{"formula": "Mo(NtBu)2(NMe2)2 adsorbed on amorphous SiO2 with 4.1 Si-CH3 per nm²", "case": "intact molecule, surface coverage 0.34 nm^-2", "xc": "r²SCAN+rVV10", "remark": "one small patch, and a learned potential made the glass", "min. nonbonded d(Mo···H), Mo in adsorbate, H in surface [Å]": 3.35}